We ran PBEsol+DMFT on Hf3Zr3CoSb2 (space group P-62m) and found that its computed band gap is 0.0 eV.